Calculations on a Si atom occupying a Nb lattice site in Nb4N3 (space group I4/mmm) (most favorable crystallographically distinct site, rich conditions limited only by the pure elements or spontaneous vacancies, no other intermetallics or compounds included) with PBEsol on r2SCAN geometries (remark: not checked against measurements) yield a solution energy (Nb-rich, Si from bulk Si) of 2.87 eV and a solution energy (N-rich, Si from bulk Si) of 0.83 eV.
Calculations on interstitial Ag in amorphous SiBCN containing 8% H (q = +1, midgap Fermi level, mean over the most stable site in each supercell) with HSE06 on r2SCAN geometries (remark: not checked against measurements; the glass is a bond-switching model; the guest binds to a flaw of the glass in some cells; the glass settled further in some cells) yield a solution energy (against a free Ag atom) of -1.48 eV.
With RPBE on r2SCAN geometries, we obtain for Ge on W's site in WC (space group P-6m2) (remark: not checked against measurements) a solution energy (against bulk Ge and bulk W) of 5.35 eV.
With r2SCAN meta-GGA, we obtain for a Na atom occupying a Mo lattice site in Mo3Si (trimolybdenum silicide) (space group Pm-3n) (rich limits from the elemental reference phases or the onset of spontaneous vacancy formation, neglecting secondary compound phases) (remark: not checked against measurements) a solution energy (Mo-rich, Na from bulk Na) of 3.36 eV and a solution energy (Si-rich, Na from bulk Na) of 2.92 eV.
Calculations on an In atom occupying a Si lattice site in RuSi (ruthenium monosilicide) (space group Pm-3m) with PBEsol on r2SCAN geometries (remark: not checked against measurements) yield a solution energy (against bulk In and bulk Si) of 2.18 eV.
Calculations on a Bi atom occupying a N lattice site in WN (tungsten mononitride) (space group Pm-3m) with PBEsol on r2SCAN geometries (remark: not checked against measurements) yield a solution energy (against bulk Bi and N2) of 9.33 eV.
With PBEsol on r2SCAN geometries, we obtain for Rh at an interstitial site in TaN (tantalum nitride) (space group P-62m) (remark: not checked against measurements; may not be converged with the cell's size; it pushes an atom of N off its site) a solution energy (against bulk Rh) of 7.10 eV.
With HSE06 on r2SCAN geometries, we obtain for a single Ni impurity atom in glassy SiOₓ with x = 1.5 (q = +2, midgap Fermi level, mean over the most stable site in each supercell) (remark: not checked against measurements; the glass is a bond-switching model; this method may prefer other sites) a solution energy (against a free Ni atom) of 1.04 eV.
With RPBE on r2SCAN geometries, we obtain for In at an interstitial site in Ti2N (dititanium nitride) (space group P42/mnm) (remark: not checked against measurements; a lower, disordered structure isn't counted) a solution energy (against bulk In) of 6.66 eV.
With r2SCAN+rVV10 on r2SCAN geometries, we obtain for a single Rh interstitial in silicon-rich amorphous SiN:H with 13% H content (q = -1, midgap Fermi level, mean over the most stable site in each supercell) (remark: not checked against measurements; the glass is a bond-switching model) a solution energy (against bulk Rh) of 0.21 eV and a solution energy (against a free Rh atom) of -5.58 eV.
With HSE06 on r2SCAN geometries, we obtain for magnesium interstitial in amorphous La2O3 (q = +2, midgap Fermi level, mean over the most stable site in each supercell) (remark: not checked against measurements; a learned potential made the glass; the glass settled further in some cells; this method may prefer other sites) a solution energy (against a free Mg atom) of -5.38 eV.
With PBEsol on r2SCAN geometries, we obtain for a vanadium atom occupying a Zr lattice site in ZrSi2 (zirconium disilicide) (space group Cmcm) (rich limits from the elemental reference phases or the onset of spontaneous vacancy formation, neglecting secondary compound phases) (remark: not checked against measurements) a solution energy (Zr-rich, V from bulk V) of 1.87 eV and a solution energy (Si-rich, V from bulk V) of -0.40 eV.